Calculated properties

Calculations on an Au-for-Ni substitution (site 3 of 3) in CoPdNi$_{6}$ [Cmmm] (substitution level 1/24) with SOGGA yield a near-Fermi-level density of states (DOS, window half-width ≈ 0.4 eV) of 1.429 states/eV per atom, a DOS spin polarization near E$_{F}$ of -67.68 %, a M$_{tot}$ per cell of 23.17 μ_B and a maximum site-projected spin moment of 1.848 μ_B.

Calculations on a Cl-for-C substitution in Nb$_{2}$CN [P6$_{3}$/mmc] (substitution level 1/8) with DFT-PBEsol yield a near-Fermi-level density of states (DOS, window half-width ≈ 0.4 eV) of 0.417 states/eV per atom.

Calculations on Co substituting for Ni in PtPdNi2Si2 [P4mm] (1 in 8) with MGGAC yield a near-Fermi-level density of states (DOS, window half-width ≈ 0.4 eV) of 0.186 states/eV per atom.

Calculations on a neutral Ir vacancy (site 1 of 3) in Sr2Ir4InGe3 [P-4m2] (30-atom cell) with DFT-HSE06 yield a near-Fermi-level density of states (DOS, window half-width ≈ 0.4 eV) of 0.365 states/eV per atom.